crystal  symmetry  system  method  remark  magnetization M [μ_B/atom]
MnBiO4  I41/amd  parallel spins  r2SCAN0  -  0.33
MnAu5Ag2  I4/mmm  -  DFT-HSE06  -  0.58
V5Ge3  P63/mcm  [1-100] axis strained uniaxially by +2%  DFT-PBEsol  doubtful: this method may have relaxed the cell to another structure than the given one  0.00
C10H24Cu2N4O8  P-1  at 2 GPa  HISS  not the ground state  0.04
PbTi2ZrO6  Fm-3m  under an applied pressure of 8 GPa  optB86b-vdW  doubtful  0.14
GdSH  P4/nmm  -  DFT (LDA)  -  2.33
CsRuO3  P21/c  -  DFT-PBEsol  not the ground state; doubtful  0.20
Ir7Ni3  C2/m  +2.25% biaxial strain in the (001) plane, other dimensions held  DFT-PBEsol  doubtful  0.19
Fe2GaC  P-6m2  under biaxial strain of -2% in the (10-10) plane  DFT-r2SCAN  doubtful  0.00
Mn3Fe2Pt  P3m1  -  DFT-PBEsol  not the ground state; doubtful  0.42
ludlockite PbFe4As10O22  -  under biaxial strain of +1% in the (001) plane  DFT-r2SCAN  not the ground state  0.54
Co2WAl2  I4/mmm  -  DFT (LDA)  -  0.21